Calculated properties

PBE0-D3(BJ) predicts that the gas-phase reaction SnMe3 → SnMe2 + Me has a bond dissociation energy at 298 K (as an enthalpy) of 170.1 kJ/mol and a ΔS<sub>rxn</sub> at 298 K and 1 bar of 146 J/(mol K).

HSE06 on r2SCAN geometries gives an O atom (bonded to 1 In, 1 Ga and 2 Zn; 2.59 Å from the defect) at interstitial H (charge +1; as a hydroxyl; nearest metals Zn at 2.5 Å, Zn at 2.5 Å, Zn at 2.5 Å, In at 2.6 Å and Zn at 3.1 Å) in amorphous indium gallium zinc oxide with an atomic ratio of In:Ga:Zn = 1:3:6 (remark: such values missed their lab check; a learned potential made the glass) a ¹⁷O NMR quadrupolar coupling parameter C_Q of -3.49 MHz.

LAK on r2SCAN geometries predicts that a Ga atom (bonded to 4 O; 3.81 Å from the defect) at an O vacancy (charge +2; the missing O was bonded to 3 Ga; nearest metals Ga at 2.0 Å, Ga at 2.2 Å, Ga at 2.4 Å, Zn at 3.1 Å and Ga at 3.1 Å) in amorphous Ga-Zn-O with Ga:Zn = 2:1 (remark: such values missed their lab check; a learned potential made the glass) has a ⁷¹Ga quadrupolar coupling constant C_Q of -10.5 MHz.

PBEsol on r2SCAN geometries gives Li diffusion via vacancies in WSi<sub>2</sub> in I4/mmm, no. 139 (at a Si lattice site with a paired Si vacancy, rich limits bounded by the pure elements or by spontaneously forming vacancies, no competing compounds included) (remark: the same calculation in r2SCAN missed its lab check; may not be converged with the cell's size; diffusion in real samples may be far faster) a Q with thermal equilibrium vacancies (W-rich limit) of 2.50 eV and a Q with thermal equilibrium vacancies (Si-rich limit) of 3.17 eV.

DFT (PBEsol) predicts that the band of the O-H stretch of weakly hydrogen-bonded OH bonded to Si (the lower in wavenumber of 2 such; one mode per cell) at the reacting site before the step O-HfCl3* + NH3 → O-HfCl2(NH2)* + HCl (earlier: HfCl4 binds at O-H and loses Cl as HCl) on Q³ α-cristobalite SiO<sub>2</sub>(101) surface (4.9 SiOH nm⁻²) (slab model with a cell area of 1.6 nm²) (remark: not checked against measurements; rough, from few k-points) has a total in-plane IR intensity per cell (both components added) of 770 km/mol.

r2SCAN on r2SCAN+rVV10 geometries predicts that a surface Ni atom (bonded to 6 Al and 4 Ni, and to W of the adsorbate; 0.1 Å below the adsorbate-free surface's top heavy atom) beside reacted W(CO)6 (split into C5O5W (on Al and Ni) and CO (on Ni)) on clean (110)-oriented NiAl surface (areal coverage of 1.08 per square nanometer) (remark: other products may be lower) has an initial-state Bader charge of Ni (no core hole) of -1.70 e and a Ni Bader charge (core-hole state, incl. hole charge) of -0.88 e.

DFT (r2SCAN) gives Zn at the Σ9 (221)[1-10] symmetric tilt grain boundary in bcc Mo (substituting for Mo, 1.12 solute atoms per nm²) a shortest Zn-Mo contact of 2.44 angstrom, a q<sub>Bader</sub>(Zn solute) of -0.43 e and an expansion normal to the boundary relative to the clean boundary of -0.03 angstrom.

optB88-vdW on rev-vdW-DF2 geometries predicts that an ordered monolayer of the sulfonic acid C8H18O3S (R-SO3H → RSO3* + ½ H2, R = octyl) on pristine (110) facet of W (grafting density 4.04 molecules/nm², 2 per simulation cell) (remark: not checked against measurements; noisy by about 0.05 eV) has a Φ<sub>bare</sub> of 5.07 eV.